DFT results

boron migrating through the Si⁰-Si³⁺-O linkage (entry 2, Si-Si distance 2.30 Å, Si-O-Si bond angle 121°) in model E of the SiO$_{2}$/Si(110) interface with total charge +1 by r²SCAN (VASP, relaxed, arrangements: 3) -> energy difference for the hop (final minus initial) 0.400 eV
O/Zn/Zn/Cu(111) at +2.7% strain by r²SCAN (our DFT code, four layers) -> energy of adsorption of oxygen at 1/4 ML surface coverage -1.68 eV, differential O chemisorption energy (1/4 → 1/2 ML) -1.49 eV